Within r²SCAN+rVV10, the reaction [CH3S]* + HfCl4 → Cl* + [CH3S]HfCl3 at a full inhibitor layer of methanethiol (bound by MeSH + OH* → CH3S* + H2O; 3.3 per nm²) on a-HfO$_{2}$ with an OH site density of 6.7 sites/nm² (lateral cell area: 1.19 nm²) (remark: not checked against measurements; in the adsorbed product the ligand only bridges to the surface; one patch of a glass that a learned potential made) is found to have a ΔE$_{rxn}$ (separated reactants → adsorbed products) of -1.21 eV.

Within rev-vdW-DF2//r²SCAN+rVV10, the reaction [C3H7O]* + HfCp(NMe2)3 → NMe2* + [C3H7O]Hf(C5H5)(NMe2)2 (HfCp(NMe2)3 = (cyclopentadienyl)tris(dimethylamido)hafnium) at a full inhibitor layer of isopropanol (bound by iPrOH → C3H7O* + ½ H2; 3.4 per nm²), less one molecule per cell, on Cu(111) (clean surface) (lateral cell area: 1.48 nm²) (remark: not checked against measurements) is found to have a ΔE$_{rxn}$ (separated reactants → adsorbed products) of -0.76 eV and a ΔE$_{rxn}$ (separated reactants → separated products) of -0.05 eV.

The reaction Hf(MeCp)2Me2 → Hf(MeCp)Me2* + MeCp* (Hf(MeCp)2Me2 = dimethylbis(methylcyclopentadienyl)hafnium) at a full inhibitor layer of aniline (bound by aniline → C6H6N* + ½ H2; 1.9 per nm²) on Ru(0001) (clean surface) (lateral cell area: 1.57 nm²) was studied in optB88-vdW//r²SCAN+rVV10 (remark: not checked against measurements; other bonds change too), where its ΔE$_{rxn}$ (separated reactants → adsorbed products) equals 0.31 eV.

The reaction MoCl5 → MoCl4* + Cl* at a full inhibitor layer of imidazole (bound by imidazole → C3H3N2* + ½ H2; 3.9 per nm²) on clean TiN(100) surface (lateral cell area: 1.78 nm²) was studied in rev-vdW-DF2//r²SCAN+rVV10 (remark: not checked against measurements; other bonds change too), where its ΔE$_{rxn}$ (separated reactants → adsorbed products) equals -1.85 eV.

The reaction MoCl5 → MoCl4* + Cl* at a full inhibitor layer of bis(dimethylamino)dimethylsilane (bound by SiMe2(NMe2)2 + H* → SiC4H12N* + C2H7N; 2.0 per nm²), less one molecule per cell, on amorphous MoO$_{3}$, OH coverage 4.1 nm⁻² (native MoOx model) (lateral cell area: 1.46 nm²) was studied in optB88-vdW//r²SCAN+rVV10 (remark: not checked against measurements; a surface atom is drawn up, over an unknown barrier; one patch of a glass that a learned potential made; the reference layer relaxed to a lower form), where its ΔE$_{rxn}$ (separated reactants → adsorbed products) equals -1.34 eV.

The reaction O-H* + Ni(dmap)2 → O-Ni(dmap)* + Hdmap (Ni(dmap)2 = bis(1-dimethylamino-2-propoxo)nickel) at a full inhibitor layer of (dimethylamino)trimethylsilane (bound by SiMe3(NMe2) + H* → SiC3H9* + C2H7N; 0.7 per nm²) on methylated amorphous SiO2 (a model of SiOCH), with 2.8 Si-CH3 and 1.4 OH per nm² (1.45 nm² cell) was studied in optB88-vdW//r²SCAN+rVV10 (remark: not checked against measurements; one patch of a glass that a learned potential made; the slab may have a lower form), where its ΔE$_{rxn}$ (separated reactants → adsorbed products) equals -0.39 eV and its ΔE$_{rxn}$ (separated reactants → separated products) equals 0.91 eV.

Within ωB97M-V//r²SCAN+rVV10, the reaction [C6H7N]* + HfCl4 → [C6H7N]·HfCl4 at a full inhibitor layer of aniline (bound by aniline → aniline*; 0.9 per nm²) on F-terminated amorphous Al$_{2}$O$_{3}$ (7.2 F nm⁻²) (lateral cell area: 1.11 nm²) (remark: not checked against measurements; one patch of a glass that a learned potential made; the slab has a lower form) is found to have a ΔE$_{rxn}$ (separated reactants → separated products) of 1.16 eV.

The reaction [C4H7O]* + Mo(cht)(CO)3 → [C4H7O]Mo(cht)(CO)2* + CO (Mo(cht)(CO)3 = tricarbonyl(cycloheptatriene)molybdenum) at a full inhibitor layer of butanal (bound by butanal → C4H7O* + ½ H2; 4.0 per nm²), less one molecule per cell, on W(110) (clean surface) (lateral cell area: 1.48 nm²) was studied in r²SCAN+rVV10 (remark: not checked against measurements; a spectator ligand has slipped on or left its metal), where its ΔE$_{rxn}$ (separated reactants → adsorbed products) equals -1.45 eV.

The reaction MoO2Cl2 → MoO2Cl* + Cl* at a full inhibitor layer of (dimethylamino)trimethylsilane (bound by SiMe3(NMe2) → SiC3H9* + C2H6N*; 1.1 per nm²) on Mo(110) with a (2×1) overlayer of 0.5 ML O in threefold hollow sites (lateral cell area: 1.82 nm²) was studied in optB88-vdW//r²SCAN+rVV10 (remark: not checked against measurements; the inhibitors move aside, over an unknown barrier), where its ΔE$_{rxn}$ (separated reactants → adsorbed products) equals -2.26 eV.

The reaction Si-H* + Ru(tmm)(CO)3 → Si-Ru(CO)3(tmm·H)* (Ru(tmm)(CO)3 = tricarbonyl(trimethylenemethane)ruthenium) on NH$_{2}$- and H-passivated Si(100)-(2×1) with one of each on every dimer and the NH$_{2}$ groups lined up on a single side of the row (lateral cell area: 1.18 nm²) was studied in ωB97M-V//r²SCAN+rVV10 (remark: not checked against measurements), where its ΔE$_{rxn}$ (separated reactants → adsorbed products) equals -0.59 eV.

The reaction Mo(CO)6 → Mo(CO)5* + CO on Si0.5Ge0.5(100), with OH on each dimer's Si and H on its Ge, on alternate sides of the row (1.22 nm² cell) was studied in HSE06-D3(BJ)//r²SCAN+rVV10 (remark: not checked against measurements; one random arrangement of the alloy), where its ΔE$_{rxn}$ (separated reactants → adsorbed products) equals 0.04 eV, its ΔE$_{rxn}$ (separated reactants → separated products) equals 0.29 eV and its product desorption energy equals 0.26 eV.

Within optB88-vdW//r²SCAN+rVV10, the reaction Mo(PhEt)2 → C16H19Mo* + H* (by C-H scission; Mo(PhEt)2 = bis(ethylbenzene)molybdenum) on Co native oxide surface model: wurtzite CoO(0001), 5.7 OH/nm², all bridging (lateral cell area: 1.40 nm²) (remark: not checked against measurements; this method nearly closes the oxide's gap) is found to have a ΔE$_{rxn}$ (separated reactants → adsorbed products) of 0.08 eV.

Within optB88-vdW//r²SCAN+rVV10, the reaction O-H* + RuCp2 → O-Ru(C5H5)* + CpH (RuCp2 = bis(cyclopentadienyl)ruthenium) on a-InGaZnO$_{4}$ with an OH site density of 6.9 sites/nm² (lateral cell area: 1.16 nm²) (remark: not checked against measurements; one patch of a glass that a learned potential made; the slab has a lower form) is found to have a ΔE$_{rxn}$ (separated reactants → adsorbed products) of -0.08 eV, a ΔE$_{rxn}$ (separated reactants → separated products) of 1.56 eV, an overall energy change from isolated reactants to isolated products (with annealing of the surface) of 1.39 eV and a product desorption energy of 1.65 eV.

Within r²SCAN+rVV10, the reaction Ru(CO)3(dmbd·H)* + H2 → RuH(CO)3* + dmbd·H2 on amorphous WO3 with 4.1 OH per nm² (a model of tungsten's native oxide), carrying the product of O-H* + Ru(dmbd)(CO)3 → O-Ru(CO)3(dmbd·H)* (lateral cell area: 1.46 nm²) (remark: not checked against measurements; one patch of a glass that a learned potential made) is found to have a ΔE$_{rxn}$ (separated reactants → separated products) of -0.02 eV.

Within rev-vdW-DF2//r²SCAN+rVV10, the reaction Ru(C5H5)* + H2 → RuH* + CpH on β-Si3N4(0001) with 6.0 OH and 6.0 NH per nm², carrying the product of O-H* + RuCp2 → O-Ru(C5H5)* + CpH (lateral cell area: 1.50 nm²) (remark: not checked against measurements; the slab has a lower form) is found to have a ΔE$_{rxn}$ (separated reactants → separated products) of 2.67 eV.